DFT results

compound	case	method	remark	result
H adsorbed on clean Cu(100), coverage 1.0 nm⁻²	removal of one surface atom as CuH(g), surface unit cell of 1.01 nm²	RPBE//r2SCAN+rVV10	not checked against measurements; an upper bound	removal energy of the most easily removed site found, with surface species providing any ligands 2.92 eV
a regular C-C bond with added 2 H near the interface of SiO2 on the polar faces of 4H-SiC (model 4)	1.1 Å into the 4H-SiC from interface 1, the Si face, (0001), of 4H-SiC against SiO2	HISS	one site in one model; a metastable level in HSE06; the same calculation in HSE06 missed its lab check	-1/-2 CTL referenced to the 4H-SiC VBM 3.09 eV